Simulation summary

Crystal, Case, Method, Remark, Result
transition state for H diffusion into Si-terminated PtSi(011), "axes b < a < c, 1.3 H atoms/nm², between its most stable site on the surface and that up to 2.37 Å deep", rev-vdW-DF2, -, "H vib. freq. (fixed host, lower of 2 modes ⊥ to path) 379 1/cm; larger of the two hydrogen normal-mode frequencies transverse to the reaction path with the host immobilized 1129 1/cm"
H at a subsurface interstitial site of Si-terminated Mo3Si(110), "areal hydrogen concentration 1.5 nm⁻², lowest-energy configuration with the atom in the first 2.15 Å below the surface", rev-vdW-DF2, -, "H vibrational frequency (lowest of three modes, frozen lattice) 1152 1/cm; middle of the three vibrational frequencies of H (host atoms fixed) 1195 1/cm; H vibrational frequency (highest of three modes, frozen lattice) 1631 1/cm"
transition state for H diffusion into Al/Ir-terminated IrAl(110), "weakest-bound H_ads of 5 per cell (9.8 atoms nm⁻²), between its minimum-energy sites on the surface and in the first 2.15 Å below, coadsorbates staying on the surface", rev-vdW-DF2, the saddle leads to a state with another adatom moved, "H vib. freq. (fixed host, lower of 2 modes ⊥ to path) 1162 1/cm; larger of the two hydrogen normal-mode frequencies transverse to the reaction path with the host immobilized 1173 1/cm"
interstitial hydrogen just below the Al/Ni-terminated (110) surface of NiAl, "most stable subsurface site at depths of 2.15 to 4.3 Å, 1.4 H per nm²", rev-vdW-DF2, -, "H vibrational frequency (lowest of three modes, frozen lattice) 597 1/cm; middle of the three vibrational frequencies of H (host atoms fixed) 615 1/cm; H vibrational frequency (highest of three modes, frozen lattice) 1695 1/cm"
the transition state for diffusion of H into the Nb(110) surface, "1.6 H atoms/nm², between its most stable site on the surface and that up to 2.15 Å deep", rev-vdW-DF2, -, "H vib. freq. (fixed host, lower of 2 modes ⊥ to path) 1230 1/cm; larger of the two hydrogen normal-mode frequencies transverse to the reaction path with the host immobilized 1815 1/cm"
H at a subsurface interstitial site of Al-terminated RuAl(100), "most stable subsurface site at depths of 2.15 to 4.3 Å, 1.4 H per nm²", rev-vdW-DF2, -, "H vibrational frequency (lowest of three modes, frozen lattice) 1016 1/cm; middle of the three vibrational frequencies of H (host atoms fixed) 1045 1/cm; H vibrational frequency (highest of three modes, frozen lattice) 1814 1/cm"
single H atom inserted into amorphous Ir45Ta55, "one simulation box, in the deepest energy well, surrounded by Ta at 1.90, 1.96, 2.09 and 2.11 Å", r²SCAN, a learned potential made the glass, "H vibrational frequency (frozen host, lowest of three modes) 894 1/cm; H vibrational frequency (host atoms fixed, middle of three modes) 1109 1/cm; H vibrational frequency (frozen host, highest of three modes) 1389 1/cm"
subsurface interstitial H under the Si-terminated CoSi2(111) surface, "the most weakly bound atom of an adsorbed layer of 10.1 H atoms/nm² (5 per cell), with the others left on the surface, most stable site up to 2.58 Å deep", rev-vdW-DF2, -, "H vibrational frequency (lowest of three modes, frozen lattice) 566 1/cm; middle of the three vibrational frequencies of H (host atoms fixed) 634 1/cm; H vibrational frequency (highest of three modes, frozen lattice) 2037 1/cm"
subsurface interstitial H under the Si-terminated MnP-type RhSi(011) surface, "axes b < a < c, 1.3 H atoms/nm², most stable site 2.15 to 4.3 Å deep", rev-vdW-DF2, -, "H vibrational frequency (lowest of three modes, frozen lattice) 751 1/cm; middle of the three vibrational frequencies of H (host atoms fixed) 877 1/cm; H vibrational frequency (highest of three modes, frozen lattice) 940 1/cm"
H in-diffusion saddle point at the (111)-oriented Ir surface, "the most weakly bound atom of an adsorbed layer of 15.5 H atoms/nm² (9 per cell), with the others left on the surface, between its most stable site up to 2.15 Å deep and that 2.15 to 4.3 Å deep", rev-vdW-DF2, -, "H vib. freq. (fixed host, lower of 2 modes ⊥ to path) 1699 1/cm; larger of the two hydrogen normal-mode frequencies transverse to the reaction path with the host immobilized 1716 1/cm"
transition state for diffusion of H into the Si-terminated C54-TiSi2(111) surface, "axes a < b < c, the most weakly bound atom of an adsorbed layer of 10.3 H atoms/nm² (7 per cell), with the others left on the surface, between its most stable site on the surface and that up to 2.15 Å deep", rev-vdW-DF2, "the clean surface is partly reconstructed; the layer reconstructs the surface, and other reconstructions may be lower", "H vib. freq. (fixed host, lower of 2 modes ⊥ to path) 1083 1/cm; larger of the two hydrogen normal-mode frequencies transverse to the reaction path with the host immobilized 1625 1/cm"
hydrogen interstitial in the subsurface region of Ru(0001), "weakest-bound of 6 H_ads per cell (10.5 nm⁻²) taken to its lowest-energy site with depth between 2.15 and 4.3 Å, the rest remaining H_ads", rev-vdW-DF2, -, "H vibrational frequency (lowest of three modes, frozen lattice) 868 1/cm; middle of the three vibrational frequencies of H (host atoms fixed) 958 1/cm; H vibrational frequency (highest of three modes, frozen lattice) 970 1/cm"
H_ad on RhAl(110) (mixed Al/Rh termination), "8 H adatoms per cell (10.6 nm⁻²), the most weakly bound one in its preferred site while the rest remain adsorbed", rev-vdW-DF2, -, "H vibrational frequency (lowest of three modes, frozen lattice) 416 1/cm; middle of the three vibrational frequencies of H (host atoms fixed) 585 1/cm; H vibrational frequency (highest of three modes, frozen lattice) 1763 1/cm"
transition state for diffusion of H into the stepped Mo(321) surface, "weakest-bound H_ads of 6 per cell (10.8 atoms nm⁻²), between its minimum-energy sites on the surface and in the first 2.15 Å below, coadsorbates staying on the surface", rev-vdW-DF2, -, "H vib. freq. (fixed host, lower of 2 modes ⊥ to path) 1522 1/cm; larger of the two hydrogen normal-mode frequencies transverse to the reaction path with the host immobilized 1995 1/cm"
atomic H on the Al/Sc-terminated Al3Sc(111) surface, "1.1 H atoms/nm², most stable site", rev-vdW-DF2, -, "H vibrational frequency (lowest of three modes, frozen lattice) 722 1/cm; middle of the three vibrational frequencies of H (host atoms fixed) 858 1/cm; H vibrational frequency (highest of three modes, frozen lattice) 1078 1/cm"
the transition state for diffusion of H into the Al-terminated Al3Ta(110) surface, "1.4 H atoms/nm², between its most stable site up to 2.15 Å deep and that 2.15 to 4.3 Å deep", rev-vdW-DF2, -, "H vib. freq. (fixed host, lower of 2 modes ⊥ to path) 1304 1/cm; larger of the two hydrogen normal-mode frequencies transverse to the reaction path with the host immobilized 1483 1/cm"
single H atom inserted into amorphous Ta36Si14N50, "in one cell, at the most stable site, with nearby atoms Si 1.63, Ta 1.89, N 2.46 Å away", r²SCAN, a learned potential made the glass, "H vibrational frequency (frozen host, lowest of three modes) 786 1/cm; H vibrational frequency (host atoms fixed, middle of three modes) 1419 1/cm; H vibrational frequency (frozen host, highest of three modes) 1517 1/cm"
single H atom inserted into amorphous Ti42Si8N50, "1.84, 2.00 and 2.14 Å from nearby titanium atoms, at the highest TS of one cell's lowest-barrier percolating path", r²SCAN, "a learned potential made the glass; no mode is imaginary here, as the unstable one also moves the host", "H vibrational frequency (frozen host, lowest of three modes) 473 1/cm; H vibrational frequency (host atoms fixed, middle of three modes) 1058 1/cm; H vibrational frequency (frozen host, highest of three modes) 1479 1/cm"
subsurface interstitial H under the Pd(111) surface, "1.7 H atoms/nm², most stable site up to 2.15 Å deep", rev-vdW-DF2, -, "H vibrational frequency (lowest of three modes, frozen lattice) 531 1/cm; middle of the three vibrational frequencies of H (host atoms fixed) 950 1/cm; H vibrational frequency (highest of three modes, frozen lattice) 961 1/cm"
subsurface interstitial H under the Rh(100) surface, "1.7 H atoms/nm², most stable site up to 2.15 Å deep", rev-vdW-DF2, -, "H vibrational frequency (lowest of three modes, frozen lattice) 650 1/cm; middle of the three vibrational frequencies of H (host atoms fixed) 654 1/cm; H vibrational frequency (highest of three modes, frozen lattice) 655 1/cm"
an extra H atom in amorphous Ni50Zr50, "in one cell, at the highest saddle of the easiest endless path, with nearby atoms Ni 1.65, Zr 2.06, Zr 2.08, Zr 2.14 Å away", r²SCAN, "a learned potential made the glass; no mode is imaginary here, as the unstable one also moves the host", "H vibrational frequency (frozen host, lowest of three modes) 538 1/cm; H vibrational frequency (host atoms fixed, middle of three modes) 1161 1/cm; H vibrational frequency (frozen host, highest of three modes) 1371 1/cm"
an extra H atom in amorphous Ru50Ta50, "in one cell, at the most stable site, with nearby atoms Ta 1.95, Ta 1.98, Ta 1.99, Ta 2.03 Å away", r²SCAN, a learned potential made the glass, "H vibrational frequency (frozen host, lowest of three modes) 1086 1/cm; H vibrational frequency (host atoms fixed, middle of three modes) 1189 1/cm; H vibrational frequency (frozen host, highest of three modes) 1295 1/cm"
single H atom inserted into amorphous Ti37Al27C36, "one simulation box, in the deepest energy well, surrounded by Ti at 1.92, 1.99, 2.03 and 2.22 Å", r²SCAN, a learned potential made the glass, "H vibrational frequency (frozen host, lowest of three modes) 698 1/cm; H vibrational frequency (host atoms fixed, middle of three modes) 950 1/cm; H vibrational frequency (frozen host, highest of three modes) 1357 1/cm"
atomic H on the Ru/Si-terminated CsCl-type RuSi(110) surface, "7 H adatoms per cell (9.6 nm⁻²), the most weakly bound one in its preferred site while the rest remain adsorbed", rev-vdW-DF2, -, "H vibrational frequency (lowest of three modes, frozen lattice) 261 1/cm; middle of the three vibrational frequencies of H (host atoms fixed) 582 1/cm; H vibrational frequency (highest of three modes, frozen lattice) 1881 1/cm"